First-principles data

We ran r²SCAN+rVV10 on CsYFeS<sub>3</sub> in Cmcm, orthorhombic and found that its maximum on-site magnetic moment is 3.21 Bohr magnetons, its magnetization is 0.00 T and its FM stabilisation energy against the most favourable competing order is -25 meV per magnetic atom.

We ran r2SCAN on LaCu<sub>2</sub>O<sub>4</sub> in C2/m, monoclinic and found that its maximum on-site magnetic moment is 0.58 Bohr magnetons, its magnetization is 0.00 T and its FM stabilisation energy against the most favourable competing order is -16 meV per magnetic atom.